Calculated properties

rev-vdW-DF2 predicts that atomic Br adlayer on Si-terminated Mo<sub>3</sub>Si(110) (1.35 nm² cell) (remark: not checked against measurements; at best metastable in rev-vdW-DF2) has a mean formation energy per adsorbate at 11.8 per nm², against Br<sub>2</sub>(g) of -0.88 eV.

LAK on r2SCAN geometries predicts that interstitial H (charge 0; as H on metal; nearest metals Zn at 1.8 Å, Zn at 2.7 Å, Ga at 3.0 Å, Ga at 3.3 Å and Ga at 3.3 Å) in am-InGaZnO<sub>4</sub> (remark: not checked against measurements; a learned potential made the glass; this form is never the stable one in HSE06) has a standard deviation σ of the entire In, Ga and H hyperfine pattern in ESR of 19.8 mT, a standard deviation of the full EPR spectrum due to In, Ga and H hyperfine splittings excluding the largest-contributing nucleus of 1.8 mT and a spin participation ratio (as a fraction of a cell of about 170 atoms) of 0.026.

HSE06 ΔSCF predicts that a Si atom (bonded to 4 Si at 2.35 to 2.36 Å; 8.8 Å into the Si from the interface) in a stack of model 3 of the SiO<sub>2</sub>/Si(001) interface (remark: atoms' shifts narrowly missed their lab check; one small model of the interface; the frozen core made Si's shifts 12% too large in test molecules) has a Si 2p core-electron binding energy shift (ΔCEBE), with the average inside the silicon set to zero of -0.01 eV.

r2SCAN meta-GGA gives Ga-site Ag (Ag<sub>Ga</sub>) in β-Ga<sub>2</sub>O<sub>3</sub> (on the Ga site with 6 O neighbours at a mean 2.00 Å, net spin 2 μB at charge 0 and 1 μB at charge -1) a mass-weighted atomic displacement between the relaxed 0 and -1 charge states of 1.98 amu^½ Å and a maximum ionic displacement between the 0 and -1 charge states of 0.24 Å.

rev-vdW-DF2 with HSE06 band edges predicts that K in an interstitial position (K<sub>i</sub>) in periclase (MgO) (with the pure elements as reservoirs) (remark: a lower state may be missing; not checked against measurements) has a midgap formation energy of 9.71 eV and a preferred defect charge q with the electron chemical potential at mid-gap of 1 e.

r2SCAN+rVV10 predicts that the reaction O-H* + SiMe3(OMe) → O-SiMe2(OMe)* + CH4 (first ligand exchange) on amorphous SiO<sub>2</sub> with an areal OH density of 4.1 groups/nm² (1.45 nm² cell) (remark: one patch of a glass that a learned potential made; the reference surface relaxed to a lower form) has a transition-state Bader charge of the reacting O atom of -1.53 e, a transition-state Bader charge of the reacting H atom of 0.32 e, a transition-state Bader charge of the reacting Si atom of 3.02 e and a transition-state Bader charge of the reacting C atom of -0.64 e.

HSE06 hybrid DFT gives the O-site N dopant in amorphous InGaZnO (In/Ga/Zn = 1/1/4) (at an O site originally bonded to Zn at 1.91 Å, Zn at 1.95 Å, Zn at 1.96 Å, In at 2.18 Å, Fermi level at the conduction band minimum, against ½N2 and ½O2) (remark: a learned potential made the glass; not checked against measurements, and a related check on crystals missed; a single hole may be bound too weakly; one site in one model) a formation energy in charge state 0 of 4.93 eV.

DFT-LDA predicts that HfO<sub>2</sub> (Pca2₁) doped with Ce at 6.25% of the cation sublattice (stress-free, one quasi-random Hf30Ce2O64 cell, uniform polarization reversal through the tetragonal structure) (remark: the same calculation in r2SCAN+rVV10 missed its lab check; real films switch at far lower fields) has an intrinsic coercive field for forward switching, from the steepest slope of the energy path of 16.3 MV/cm and an E<sub>c</sub> (intrinsic, max. path slope, backward) of 15.7 MV/cm.

r2SCAN+rVV10 predicts that a rearranged form of fluorinated wurtzite ZnO(10-10), with F, after replacing 0.7 O per nm² by 2 F each (1.34 nm² cell) (remark: a rebuilt layer, which a real surface needn't reach; from a provisional projection) has an average ICOHP of intact back bonds to F and O before modification, for surface Zn that bonds to 1 added F of -1.65 eV and an average ICOHP of intact back bonds to F and O after modification, for surface Zn bonded to 1 added F of -1.79 eV.

r2SCAN+rVV10 predicts that a (0001)-cut slab of B4 (wurtzite, P63mc) GaN with 10 cationic layers and vacuum on both sides (bare) (remark: not checked against measurements; the relaxation didn't fully converge; unsure, as the film's gap is nearly or fully closed in r2SCAN+rVV10; includes the effect of the field from its faces' net charge) has a slab energy in excess of the bulk crystal divided by the total area of both surfaces of 3.566 J m-2 and a ΔE vs. bulk WZ (P63mc) of 391.0 meV per cation.

r2SCAN with HSE06 band edges gives Cr on C's site in 4H-SiC (P63mc) (on the 2a site with 4 Si neighbours at a mean 1.89 Å, in the growth that favours it most, with chemical potentials relative to the elements of -0.15 eV for Cr and -0.27 eV for C) (remark: not checked against measurements) a defect formation energy ΔH<sub>D</sub>,q (q = +2, E<sub>F</sub> = E<sub>V</sub>) of 3.91 eV, a defect formation energy ΔH<sub>D</sub>,q (q = +1, E<sub>F</sub> = E<sub>V</sub>) of 4.63 eV, a defect formation energy ΔH<sub>D</sub>,q (q = 0, E<sub>F</sub> = E<sub>V</sub>) of 6.77 eV, a defect formation energy ΔH<sub>D</sub>,q (q = -1, E<sub>F</sub> = E<sub>V</sub>) of 9.66 eV, a defect formation energy ΔH<sub>D</sub>,q (q = -2, E<sub>F</sub> = E<sub>V</sub>) of 13.05 eV and a midgap formation energy of 6.20 eV.

transition-state theory on optB88-vdW//r2SCAN+rVV10 gives the reaction MoCl5 → MoCl4* + Cl* at a full inhibitor layer of trichloro(propyl)silane (bound by Si(nPr)Cl3 → SiC3H7* + 3 Cl*; 1.3 per nm²), less one molecule per cell, on clean W(110) (1.48 nm² cell, gas at 10 Pa) (remark: not checked against measurements; other bonds change too; the inhibitors move aside, over an unknown barrier; the product can fall back, so it assumes a further step that takes 1 s; with estimated vibrations) a log₁₀ of the net reaction rate per surface site (s⁻¹) at 250 °C, side reactions ignored of 4.1, a log₁₀ of the net reaction rate per surface site (s⁻¹) at 400 °C, side reactions ignored of 4.0 and a log₁₀ of the net reaction rate per surface site (s⁻¹) at 550 °C, side reactions ignored of 3.7.

rev-vdW-DF2//r2SCAN+rVV10 gives the reaction OH* + tBuCOOH → O2CtBu* + H2O (tBuCOOH = pivalic acid) on amorphous Al2O3 with 7.2 OH per nm² (1.11 nm² cell) (remark: not checked against measurements; one patch of a glass that a learned potential made; the slab has a lower form) an energy of the adsorbed products relative to the separated reactants of -1.17 eV and an overall reaction energy, separated reactants to separated products (annealed surface) of -0.44 eV.

a mean-field microkinetic model on r2SCAN+rVV10//rev-vdW-DF2 (worse than guessing on published processes) predicts that thermal ALD of PtSi on Si-terminated PtSi(011) (axes b < a < c) from PtF6, then SiH3CH3 (doses: 10 Pa for 2 s then 100 Pa for 10 s, with 5 s purges) (remark: this model missed its lab check; some by-products' volatility is assumed; saturation is unsure, as dense layers rebuild the surface; self-limited growth, off the film's composition; the outcome rests on a by-product's vapour pressure, which is very unsure) has a net Pt growth per cycle at 200 °C of 3.2 atoms/nm² and a net Si growth per cycle at 200 °C of 0.58 atoms/nm².

harmonic transition-state theory on RPBE//rev-vdW-DF2 gives C<sub>2</sub>H<sub>5</sub>* → CH<sub>3</sub>* + CH<sub>2</sub>* on Si-terminated TaSi<sub>2</sub>(10-12) a log10(k<sub>1</sub>/s⁻¹), forward step, T = 200 °C of -5.7, a log10(k<sub>1</sub>/s⁻¹), forward step, T = 300 °C of -2.4 and a log10(k<sub>1</sub>/s⁻¹), forward step, T = 400 °C of 0.0.

LDA on rescaled PBEsol geometries predicts that the open step along [11-2] on the (111) surface of CoSi2 (fluorite structure, unreconstructed, terrace ending in a whole Si-Co-Si layer, one layer high, from the vicinal (153) surface with terraces 5.6 Å wide, lowest-energy edge termination in PBEsol at midway chemical potentials, whose least coordinated atom is Si with 5 neighbours, with 1 more Si atom per period than the crystal and its terraces would have) (remark: the same calculation in r2SCAN+rVV10 missed its lab check) has a step-edge formation energy per repeat (Δμ at the centre of the window between the elemental limits) of 1473 meV, a step energy per unit length at chemical potentials midway between the pure-element limits of 227.5 meV/Å, an E<sub>step</sub> per period (Co-rich, μ_Co = μ of pure Co) of 1935 meV and an E<sub>step</sub> per period (Si-rich, μ_Si = μ of pure Si) of 1011 meV.